We ran rev-vdW-DF2 on an adlayer of RhCp on Rh(211) (slab cell with a surface area of 1.78 nm²) and found that its work function at an adsorbate density of 4.5 nm⁻² is 4.29 eV and its mean net charge per adsorbate from Bader analysis, coverage 4.5 per nm² is -0.08 e.

We ran rev-vdW-DF2 on a layer of adsorbed OH on Si-terminated hexagonal MoSi2(10-11) (slab cell with a surface area of 1.07 nm²) (remark: the surface itself rearranges) and found that its work function at an adsorbate density of 3.7 nm⁻² is 4.63 eV, its mean net charge per adsorbate from Bader analysis, coverage 3.7 per nm² is -0.80 e, its work function at an adsorbate density of 7.5 nm⁻² is 4.12 eV, its mean net charge per adsorbate from Bader analysis, coverage 7.5 per nm² is -0.81 e, its work function at an adsorbate density of 11.2 nm⁻² is 4.24 eV and its mean net charge per adsorbate from Bader analysis, coverage 11.2 per nm² is -0.81 e.

We ran r2SCAN+rVV10 on pseudomorphic Ir on Nb(100) (1 monolayer) and found that its workfunction is 4.52 eV, its nearest-neighbour distance between first-layer atoms and substrate Nb atoms is 2.61 Å, its average Bader charge of the first-layer atoms is -1.12 e, its layer-resolved Hirshfeld spin moment per atom of the top layer, absolute value is 0.00 μ_B and its Ed − EF of the surface layer is -1.99 eV.

When a free-standing 1.37 nm thick (111) film of Mo (Im-3m) (15 atomic layers) is calculated with RPBE on rescaled r2SCAN geometries (remark: this method missed its lab check on elements' work functions), the WF is 3.85 eV.